DFT results

amorphous In-Ga oxide (In:Ga = 3:1), In atom (bonded to 6 O; 2.93 Å from the defect) at interstitial H (charge +1; as a hydroxyl; nearest metals In at 2.4 Å, In at 2.4 Å, In at 2.8 Å, In at 2.9 Å and In at 2.9 Å) | r²SCAN (remark: such values missed their lab check, which had only other elements; a learned potential made the glass) | ¹¹⁵In quadrupolar coupling constant C_Q: 148 MHz | ηQ: 0.38
amorphous In-Ga oxide (In:Ga = 2:1), In atom (bonded to 5 O; 3.82 Å from the defect) at interstitial H (charge +1; as a hydroxyl; nearest metals Ga at 2.4 Å, In at 2.6 Å, Ga at 2.9 Å, In at 2.9 Å and In at 3.1 Å) | LAK on r2SCAN geometries (remark: such values missed their lab check, which had only other elements; a learned potential made the glass) | ¹¹⁵In quadrupolar coupling constant C_Q: 166 MHz
amorphous In-Zn-O with In:Zn = 5:1, In atom (bonded to 6 O at 2.09 to 2.35 Å), defect-free, quenched sample 3 | LAK on r2SCAN geometries (remark: such values missed their lab check, which had only other elements; a learned potential made the glass) | ¹¹⁵In quadrupolar coupling constant C_Q: 191 MHz
amorphous InGaZnO_x (In/Ga/Zn molar ratio 3/1/1), In atom (bonded to 6 O; 3.50 Å from the defect) at an O vacancy (charge 0; the missing O was bonded to 1 In and 2 Ga; nearest metals In at 1.4 Å, Ga at 1.8 Å, Ga at 2.3 Å, In at 3.5 Å and In at 3.5 Å) | r²SCAN (remark: such values missed their lab check, which had only other elements; a learned potential made the glass; it may ionize in a larger cell) | ¹¹⁵In quadrupolar coupling constant C_Q: -242 MHz | ηQ: 0.88
amorphous InGaZnO_x (In/Ga/Zn molar ratio 10/1/1), In atom (bonded to 5 O; 3.94 Å from the defect) at an O vacancy holding one H (charge +1; as H on metal; the missing O was bonded to 3 In and 1 Zn; nearest metals In at 2.2 Å, In at 2.3 Å, Zn at 2.7 Å, In at 2.7 Å and Zn at 3.6 Å) | HSE06 on r2SCAN geometries (remark: such values missed their lab check, which had only other elements; a learned potential made the glass) | ¹¹⁵In quadrupolar coupling constant C_Q: 189 MHz
amorphous In-Zn-O with In:Zn = 2:1, In atom (bonded to 6 O; 3.42 Å from the defect) at an O vacancy (charge +2; the missing O was bonded to 3 In and 1 Zn; nearest metals In at 2.3 Å, In at 2.5 Å, In at 2.6 Å, In at 2.8 Å and Zn at 2.9 Å) | LAK on r2SCAN geometries (remark: such values missed their lab check, which had only other elements; a learned potential made the glass; includes a lasting rearrangement of the glass) | ¹¹⁵In quadrupolar coupling constant C_Q: 213 MHz